Calculated properties

NbWMo$_{6}$ intermetallic in Pmmm, uniaxial [100] strain of +2.4%; GGA-PBE; electronic DOS in a window of about ±0.2 eV centered on the Fermi energy: 0.532 states/eV per atom; strain energy: 10.04 meV per atom; uniaxial stress σ (positive in tension): 8.596 GPa